Calculated properties

Compound & Space group & Functional & Result \\
\hline
LiZnAsO4·H2O & Pna21 & DFT-r2SCAN & hole eff. mass (b direction) 4.9 mₑ; m_h* along c 15 mₑ; hole eff. mass (a direction) 17 mₑ \\
Tl3Bi2ScS6 & C2/m & r²SCAN+rVV10 & effective hole mass along the ab-plane normal 0.41 mₑ; hole eff. mass (a direction) 0.91 mₑ; hole eff. mass (b direction) 0.95 mₑ \\
KCaAlTe3 & Cmcm & r²SCAN+rVV10 & hole eff. mass (a direction) 0.27 mₑ; hole eff. mass (b direction) 2.1 mₑ \\
AgCrF4 & P2_1/c, no. 14 & r²SCAN+U & hole effective mass at 10° from [101] 2.0 mₑ; hole eff. mass (b direction) 4.4 mₑ; hole effective mass at 17° from [10−1] 6.7 mₑ \\
OsF6 & Pnma & r²SCAN+rVV10 & m_h* along c 15 mₑ; hole eff. mass (a direction) 33 mₑ \\
(NH4)2PO3F·H2O & P2_1/c, no. 14 & r²SCAN+rVV10 & hole eff. mass (a direction) 27 mₑ \\
beta-copper(II) pyroarsenate & - & DFT-r2SCAN & hole eff. mass (b direction) 1.6 mₑ; hole effective mass at 8° from [101] 1.9 mₑ; hole effective mass at 6° from [10−1] 21 mₑ \\
MgGa2O4 & Cm & DFT-r2SCAN & hole eff. mass (a direction) 3.0 mₑ; hole eff. mass (b direction) 7.3 mₑ \\
CaK4O9Si3 & Ama2, no. 40 & DFT-r2SCAN & hole eff. mass (a direction) 10 mₑ; hole eff. mass (b direction) 36 mₑ \\
AgK3O9Pu2 & P-3m1, no. 164 & DFT-r2SCAN & effective mass of holes in the a–b plane 5.0 mₑ; m_h* along c 3.4 mₑ \\
CsMnO4Rb2 & I-42m, no. 121 & r²SCAN+U & effective mass of holes in the a–b plane 29 mₑ; m_h* along c 6.6 mₑ \\
O6PaPu & I4/m, no. 87 & DFT-r2SCAN & effective mass of holes in the a–b plane 1.9 mₑ; m_h* along c 0.46 mₑ \\
Cl8Cs2Th & C2/m, no. 12 & r²SCAN+rVV10 & hole eff. mass (b direction) 3.8 mₑ; effective mass of holes at 17° to the bc-plane normal 4.3 mₑ; hole mass 17° off the c-axis 9.3 mₑ \\
gallium trifluoride & Cmcm, no. 63 & DFT-r2SCAN & m_h* along c 7.1 mₑ; hole eff. mass (b direction) 9.8 mₑ; hole eff. mass (a direction) 30 mₑ \\
C12H9N2O5PV & P2_1/m, no. 11 & r²SCAN+rVV10 & hole eff. mass (b direction) 6.2 mₑ \\
Mo3O12Rb2Zr & C2/c, no. 15 & DFT-r2SCAN & hole eff. mass (b direction) 12 mₑ; m_h at 15° to [100] 33 mₑ; hole eff. mass (15° from ab-plane normal) 41 mₑ \\
Gd2US5 & Pnma & DFT-r2SCAN & hole eff. mass (b direction) 1.1 mₑ; m_h* along c 6.8 mₑ; hole eff. mass (a direction) 22 mₑ \\
GaK3Sb2 & Ibam, no. 72 & r²SCAN+rVV10 & hole eff. mass (b direction) 1.1 mₑ; m_h* along c 1.9 mₑ; hole eff. mass (a direction) 3.4 mₑ \\
C17H19MnO2 & P-1, no. 2 & r²SCAN+rVV10 & hole effective mass at 11° from [110] 40 mₑ \\
Br5CsPu & P-1, no. 2 & r²SCAN+rVV10 & hole effective mass m_h* at 3° from [010] 0.90 mₑ; effective mass of holes at 10° to the bc-plane normal 6.2 mₑ; hole eff. mass (2° from ab-plane normal) 14 mₑ \\
BeGeNa2Te4 & I-4, no. 82 & r²SCAN+rVV10 & effective mass of holes in the a–b plane 0.79 mₑ; m_h* along c 0.32 mₑ \\
Br8CdMn2Pb & P2/m, no. 10 & r²SCAN+U+rVV10 & effective mass of holes in the [10−1] direction 0.81 mₑ; hole eff. mass (b direction) 1.4 mₑ; hole effective mass at 5° from [101] 3.3 mₑ \\
C8H16N2S4 & P2_1/c, no. 14 & r²SCAN+rVV10 & hole eff. mass (a direction) 9.6 mₑ; hole eff. mass (b direction) 15 mₑ \\
C11H10O2 & P21 & r²SCAN+rVV10 & hole eff. mass (b direction) 3.1 mₑ; m_h at 2° to [100] 8.2 mₑ; hole eff. mass (2° from ab-plane normal) 32 mₑ \\